formula; case; theory; remark; result
the gas-phase reaction SnH3(SH) → SnH2 + H2S; -; ωB97M-V//PBE0-D3(BJ); not checked against measurements; "reaction enthalpy at 298 K 128.9 kJ mol⁻¹; ΔG_r at 298 K and 1 bar 89 kJ mol⁻¹; ΔG_r at 500 K and 1 bar 62 kJ mol⁻¹; ΔG_r at 700 K and 1 bar 36 kJ mol⁻¹"
gas-phase reaction SiH2Me2 → SiMe2 + H2; -; PBE0-D3(BJ); -; "reaction enthalpy at 298 K 242.7 kJ mol⁻¹; ΔS(298 K, 1 bar) for the reaction 135 J/(mol K)"
gas-phase reaction Rh(hfac)(CO)2 → Rh(CO)2 + hfac; hfac: hexafluoroacetylacetonate; ωB97M-V//PBE0-D3(BJ); not checked against measurements; reaction enthalpy at 298 K 427.4 kJ mol⁻¹
the gas-phase oxidative addition Rh(C2H4)2(acac) + HCl → RhH(C2H4)2(acac)Cl; acac: acetylacetonate; PW6B95-D3(BJ)//ωB97X-D3(BJ); the same calculation in ωB97M-V missed its lab check on transition metals' reaction enthalpies; enthalpy of reaction at 298 K 1.1 kJ mol⁻¹
gas-phase reaction CH3C(NH)NH2 → CH3CN + NH3; -; r²SCAN+rVV10//PBE0-D3(BJ); not checked against measurements; reaction enthalpy at 298 K 51.7 kJ mol⁻¹
the gas-phase reaction Rh(EtCp)(chd) → Rh(cyclo[CH2CHCHCHCHCH]) + cyclo[C(CH2CH3)CHCH2CHCH]; chd: 1,3-cyclohexadiene; CCSD(T)//PBE0-D3(BJ); "not checked against measurements; a ground state's spin is unsure"; reaction enthalpy at 298 K 367.8 kJ mol⁻¹
the gas-phase reaction Rh(iPr-amd)(chd) + NH3 → Rh(NH2)(chd) + HiPr-amd; chd: 1,3-cyclohexadiene, iPr-amd: N,N'-diisopropylacetamidinato; CCSD(T)//PBE0-D3(BJ); not checked against measurements; reaction enthalpy at 298 K 120.0 kJ mol⁻¹
gas-phase reaction IrHBr2 → IrBr + HBr; -; CCSD(T)//PBE0-D3(BJ); "not checked against measurements; spin-orbit coupling is treated only roughly; the program warned about an electronic state"; reaction enthalpy at 298 K 216.7 kJ mol⁻¹